{"formula": "HfZr4WN6", "sg": "Pm, No. 6", "xc": "DFT (PBEsol)", "mean distance from the W site to its 6 nearest neighbours [Å]": 2.211}
{"formula": "Hf2W5N7", "sg": "C2/m, No. 12", "xc": "DFT (PBE)", "mean distance from the W site to its 6 nearest neighbours [Å]": 2.212}
{"formula": "HfWV2O8", "sg": "P2, No. 3", "xc": "DFT (PBE)", "mean distance from the W site to its 6 nearest neighbours [Å]": 1.947}
{"formula": "ZrWSe4", "sg": "P2/m, No. 10", "xc": "PBE+D3(BJ)", "mean distance from the W site to its 6 nearest neighbours [Å]": 2.574}